* Nb$_{4}$GaB [No. 124]: DFT (r2SCAN) modulus of elasticity in shear 118 GPa, E 294 GPa, transverse contraction ratio 0.25, density 8.13 g/cc, bulk modulus −V(∂P/∂V) 197 GPa, universal anisotropy factor A$_{U}$ 0.21
* Cs$_{3}$CaTc$_{2}$O$_{8}$ [No. 164]: DFT (r2SCAN) local magnetic moment on Tc 0.63 μ_B
* Ca$_{2}$ZnSbAs [No. 11]: DFT (r2SCAN) band gap E$_{g}$ neglecting spin-orbit coupling (r2SCAN) 0.61 eV
* Hg$_{2}$Tl$_{6}$Sb [No. 189]: DFT (r2SCAN) lightness (L*) 86, color coordinate a* -2, CIE b* 1, C*$_{ab}$ 3
* Li$_{2}$Mn$_{2}$Si$_{4}$O$_{11}$ [No. 2]: r2SCAN+U V/N 11.4 Å3/atom
* CrWMoO6 [P-31c]: r2SCAN+U magnetic Curie temperature 52 K, T$_{MFA}$ 71 K, Curie–Weiss θ 71 K, bandwidth of spin-wave excitations 25 meV, magnon stiffness constant D 29 meV Å², exchange stiffness constant A$_{ex}$ 0.69 pJ/m
* Ba$_{2}$PdThO$_{6}$ [No. 225]: DFT (r2SCAN) convex hull distance ΔE$_{hull}$ 14 meV atom⁻¹, cohesion energy 5.77 eV atom⁻¹, density 7.64 g/cc, SOC-corrected formation energy -2.666 eV atom⁻¹
* KAcSiS$_{4}$ [No. 11]: r2SCAN+rVV10 V/N 26.3 Å3/atom
* tunisite (NaCa$_{2}$Al$_{4}$(CO$_{3}$)$_{4}$(OH)$_{8}$Cl): r2SCAN+rVV10 effective hole mass parallel to the ab plane 5.2 m_0, c-axis hole effective mass 16 m_0
* HfNb$_{3}$Ga$_{2}$C$_{2}$ [No. 156]: DFT (r2SCAN) imaginary part of the interband dielectric function at 3 eV 18, imaginary part of the interband dielectric function at 5 eV 11
* LiTlNpBr$_{5}$ [No. 15]: r2SCAN+U absolute value of the spin moment μ$_{S}$ at the Np site (SOC included) 3.65 μ_B, total spin moment (SOC included) 3.88 μB per formula unit
* CoRhSi [No. 129]: DFT (r2SCAN) 450 nm reflectance 48 %, 550 nm reflectance 45 %, 633 nm reflectance 48 %, 650 nm reflectance 48 %
* LaRh$_{6}$Si$_{4}$ [No. 187]: DFT (r2SCAN) formation energy from the elements -1.03 eV atom⁻¹
* Hf$_{2}$ON$_{2}$ [No. 1]: r2SCAN shifted to the HSE06 gap n at 589 nm along the indicatrix axis 53° from the crystallographic c axis 2.55, 589 nm refractive index along an indicatrix axis inclined at 46° to b 2.58, n at 589 nm along the indicatrix axis 48° from the crystallographic c axis 2.58
* Sc$_{5}$MoN$_{6}$ [No. 12]: DFT (r2SCAN) net magnetization 0.00 μ_B/atom
* W$_{2}$GaSi$_{3}$ [No. 99]: DFT (r2SCAN) Si 3p orbital occupancy per atom 2.7, centre of gravity of the occupied Si 3p states with respect to the Fermi energy -4.36 eV